DFT results

Formula, Space group, System, Functional, Frequency below which heat is carried in 100 nm grains (50%) [cm-1], Frequency below which heat is carried in 100 nm grains (90%) [cm-1]
Y3AgGeS7, "P63, hexagonal", T = 300 K, r2SCAN, 48, 103
CaBi2O6, "P-31m, trigonal", T = 600 K, r2SCAN, 84, 220
NiTi2O5, C2/c, at 300 K, r²SCAN+U, 107, 269
PbVO3Cl, Pnma, at 300 K, r²SCAN+rVV10, 235, 494
HoPS4, I41/acd, at 300 K, r2SCAN, 37, 96
GaGeMoO6, "P42nm, tetragonal", T = 300 K, r²SCAN+U, 129, 273
Ga2Al2GeO8, "C2/m, monoclinic", T = 600 K, r2SCAN, 129, 314
Sr2BiScO6, "P21/c, monoclinic", T = 300 K, r2SCAN, 63, 239
Ba3LaRhO6, "R-3c, rhombohedral", T = 600 K, r2SCAN, 66, 206
cubic SrCl2, -, T = 300 K, r²SCAN+rVV10, 82, 161
BaZn2Si2O7, "Cmcm, orthorhombic", T = 600 K, r2SCAN, 54, 176
SrMoN3, P1, at 600 K, r2SCAN, 74, 205
MgCo2O4, "Fd-3m, cubic", T = 300 K, r²SCAN+U, 154, 333
NaInS2, R-3m, at 300 K, r2SCAN, 80, 202
AgPdRhO4, "Imma, orthorhombic", T = 300 K, r2SCAN, 161, 315
NdBO3, P-1, at 600 K, r2SCAN, 65, 252
GdMnGe2O7, "Cmme, orthorhombic", T = 300 K, r²SCAN+U, 83, 298
Na2PtC2, "P-3m1, trigonal", T = 300 K, r2SCAN, 83, 589
ZnV2Te2O10, P-1, at 600 K, r2SCAN, 72, 594
Ti2Ni2SnSb, "I-42d, tetragonal", T = 600 K, r2SCAN, 79, 191
NiP2O7, P21, at 300 K, r²SCAN+U, 107, 313
NaSnP, "P63mc, hexagonal", T = 600 K, r²SCAN+rVV10, 63, 89
BaPd(PO4)2, "R-3, rhombohedral", T = 300 K, r2SCAN, 77, 261
Ba2MoO5, "Pna21, orthorhombic", T = 600 K, r2SCAN, 45, 307
Zr2Ru3Sb2, R3m, at 300 K, r2SCAN, 102, 178
SrZnAsF, P4/nmm, at 300 K, r2SCAN, 68, 228
Ca2NI, "P63/mmc, hexagonal", T = 300 K, r2SCAN, 86, 216
BaSeF, C2/m, at 300 K, r²SCAN+rVV10, 59, 116
defect chalcopyrite CdGa2S4, "I-4, tetragonal", T = 300 K, r2SCAN, 49, 95
BaCaMgSbAs, "Cmc21, orthorhombic", T = 300 K, r²SCAN+rVV10, 50, 118
MgInAlS4, "I-4, tetragonal", T = 600 K, r2SCAN, 50, 115
Ru2ZrSi, "Fm-3m, cubic", T = 300 K, r2SCAN, 157, 235